Simulation summary

Crystal  System  Method  Tantalum–iodine distance (centre to ligand) [Å]  Minimum I-Ta-I angle [deg]  Widest angle at tantalum between two Ta–I bonds [deg]
gaseous TaI4⁺  singlet, cation of: tantalum tetraiodide  ωB97X-D3(BJ)  2.528  109  110